DFT results

1. zincblende SiGe, P_Si-V_Si complex, an ordered alloy, charge 0, spin 1/2, about C1 symmetry, nucleus: Ge with 3 Si at 2.40 to 2.41 Å, with the most spin: HSE06 hybrid DFT (remark: the ground state is unsure; the isotropic part lacks core polarization) isotropic ⁷³Ge hyperfine coupling a -185 MHz, axial ⁷³Ge hyperfine coupling b (A∥ = a + 2b) -19.4 MHz
2. diamond-cubic Ge (Fd-3m), interstitial Ge, at the measured lattice, charge +1, spin 1/2, about Cs symmetry, nucleus: Ge with 4 Ge at 2.41 to 2.44 Å, 7.33 Å from the atom with the most spin: r2SCAN on HSE06 geometries (remark: this charge is never the stable one; the isotropic part lacks core polarization) isotropic ⁷³Ge hyperfine coupling a -10.0 MHz, axial ⁷³Ge hyperfine coupling b (A∥ = a + 2b) -1.59 MHz